DFT results

Si-I, B_Si–Fe_i, charge +1, spin 2, about Cs symmetry, nucleus: Si with 4 Si at 2.36 to 2.40 Å and 1 Fe at 2.87 Å, 2.87 Å from the atom with the most spin, mean of 2 alike / PBEsol on HSE06 geometries (remark: the isotropic part lacks core polarization) / ²⁹Si Fermi contact term: -6.05 MHz / anisotropic part b of the silicon-29 hyperfine interaction (where A∥ = a + 2b): -0.68 MHz